the gas-phase protolysis Al(C2H5)I2 + HI → AlI3 + C2H6 / ωB97X-D3(BJ) / r(Al–I) for the bond formed in the first product: 2.43 angstrom / Al-I Mayer BO (bond formed, product 1): 1.29 / Hirshfeld stockholder charge on the first product's aluminum atom: 0.35 e / H–C internuclear separation for the new bond in the second-listed product: 1.10 angstrom / H-C Mayer BO (bond formed, product 2): 0.98